{"compound": "Mg2GaSbN4", "space_group": "Pmc2_1, no. 26", "method": "optB88-vdW", "remark": "doubtful: it includes the strain energy of another functional's geometry", "formation energy [eV/atom]": -0.6}
{"compound": "Cs3RbCd4O2Se4", "space_group": "P1, no. 1", "method": "HSE06", "formation energy [eV/atom]": -1.1}
{"compound": "BaBi2O6", "space_group": "P-31m", "method": "MACE-MPA-0 (machine-learned potential)", "formation energy [eV/atom]": -1.5}
{"compound": "ScTi2NbC4", "space_group": "Imma, no. 74", "method": "PET-OMAD-S (machine-learned potential)", "formation energy [eV/atom]": -0.8}